DFT results

| Formula | Case | Functional | Remark | Result |
|---|---|---|---|---|
| TiCl4 adsorbate on a fluorinated α-Al2O3(0001) slab, 15.3 bridging F atoms/nm² | associative (non-dissociative) adsorption at 0.73 nm⁻² | r2SCAN+rVV10 | - | deformation energy of the surface 0.00 eV; distortion energy of the adsorbate, E_dist,ads 0.00 eV; interaction energy of the deformed adsorbate and surface -0.34 eV; nonlocal dispersion contribution to the adsorption energy -0.27 eV; ΔZPE of adsorption 0.01 eV; maximum harmonic frequency of the adsorbate 504 cm-1 |
| SrCp2 adsorbed on α-cristobalite SiO2(101) with 4.9 single silanols per nm² | coverage 0.61 per nm², intact | r2SCAN+rVV10 | - | deformation energy of the surface 0.43 eV; distortion energy of the adsorbate, E_dist,ads 0.29 eV; interaction energy of the deformed adsorbate and surface -2.43 eV; nonlocal dispersion contribution to the adsorption energy -0.48 eV |
| B2H6 adsorbed on hydroxylated monoclinic HfO2(-111), with 2.3 terminal OH and 2.3 bridging OH per nm² | coverage 0.76 per nm², intact | r2SCAN+rVV10 | at best metastable, as a reacted form is lower in r2SCAN+rVV10 | deformation energy of the surface 0.03 eV; distortion energy of the adsorbate, E_dist,ads 0.02 eV; interaction energy of the deformed adsorbate and surface -0.61 eV; nonlocal dispersion contribution to the adsorption energy -0.25 eV |
| SiHCl3 adsorbed on H-terminated Si(100)-(2×1) with one H per dimer atom | associative (non-dissociative) adsorption at 0.85 nm⁻² | r2SCAN+rVV10 | - | deformation energy of the surface 0.01 eV; distortion energy of the adsorbate, E_dist,ads 0.00 eV; interaction energy of the deformed adsorbate and surface -0.31 eV; nonlocal dispersion contribution to the adsorption energy -0.24 eV; ΔZPE of adsorption 0.01 eV; maximum harmonic frequency of the adsorbate 2278 cm-1 |